Computed values

At the HSE06 level, K2Rb2Ge9 (space group I4mm) shows a calculated bandgap of 1.5 eV. According to r²SCAN+rVV10, AlSb(111)B covered by YbHg(111), coincidence cell 2 (remark: this method failed a lab check: work of separation) has a work of interfacial separation of 1.47 J/m². According to HSE06 with spin–orbit coupling, the SiGe (Ge content 93.75%)/Si0.625Ge0.3125Sn0.0625 heterojunction, strained to Si0.375Ge0.625 (001) has a conduction band discontinuity ΔE_c (positive if higher in Si0.625Ge0.3125Sn0.0625) of -0.312 eV, a valence band discontinuity ΔE_v (positive if higher in Si0.0625Ge0.9375) of 0.433 eV, a calculated energy gap of Si0.0625Ge0.9375 of 0.769 eV and a calculated energy gap of Si0.625Ge0.3125Sn0.0625 of 0.890 eV. According to a dielectric-dependent hybrid with spin–orbit coupling, PbHf0.5Ge0.5O3/NaSbO3 on LSAT(001) (remark: this method failed a lab check: barrier for electrons) has a conduction band discontinuity ΔE_c (positive if higher in NaSbO3) of -1.29 eV. According to r²SCAN+rVV10 with HSE06 band edges, a SrCl2(110)/LaNbO4(110) heterostructure has a valence band discontinuity ΔE_v (positive if higher in SrCl2) of -0.640 eV and a conduction band discontinuity ΔE_c (positive if higher in SrCl2) of 0.746 eV. According to r²SCAN+rVV10 with HSE06 band edges, the Hf3Si2(110)/MgV2O6(201) contact (remark: this method failed a lab check: a barrier's change between two metals on one substrate) has an n-type SBH of 0.405 eV and a p-type SBH of 3.58 eV. According to r²SCAN+rVV10, Pt6Si5(001) covered by Ta(110) has a work of interfacial separation of 4.55 J/m², a minimum interfacial distance of 2.59 Å and a Φ(Ta) − Φ(Pt6Si5) of -0.287 eV. According to r²SCAN+rVV10, MoP(10-11) covered by HfB2(10-11) has a work of interfacial separation of 4.22 J/m², a minimum interfacial distance of 2.12 Å and a Φ(HfB2) − Φ(MoP) of -0.128 eV.